an O vacancy with added F near the interface of amorphous HfO2 on amorphous SiO2, 5.5 Å into the amorphous HfO2 from interface 1 by HSE06 hybrid DFT (remark: one site in one model) -> net spin moment, q = +1 0.00 μB, nearest-neighbor distance of the F atom, to Hf, charge state +1 2.115 Å, intrinsic atomic orbital (IAO) partial charge of F in charge state +1 -0.47 e
Ga2O3 in the amorphous state, O atom (bonded to 3 Ga at 1.82 to 1.96 Å), pristine, quenched model 6 by LAK on r²SCAN geometries (remark: such values missed their lab check; a learned potential made the glass) -> ¹⁷O quadrupole coupling C_Q (eQV_zz/h) 4.31 MHz
gaseous InMe2(iPr-amd), name: (N,N'-diisopropylacetamidinato)dimethylindium by binary-encounter-Bethe (BEB) theory on Hartree-Fock orbitals with an ωB97M-V threshold (remark: not checked against measurements) -> electron energy at the ionization cross section maximum 76 eV
amorphous In-Ga-Zn oxide (In:Ga:Zn = 3:1:1), In atom (bonded to 5 O and 1 H; to 6 O without the defect; 2.29 Å from the defect) at interstitial H (charge -1; as H on metal; nearest metals In at 1.8 Å, In at 2.3 Å, In at 2.7 Å, In at 3.0 Å and Ga at 3.2 Å) by HSE06 on r²SCAN geometries (remark: such values missed their lab check, which had only other elements; a learned potential made the glass; usually not the lowest form at this charge) -> nuclear quadrupole interaction constant C_Q(¹¹⁵In) 280 MHz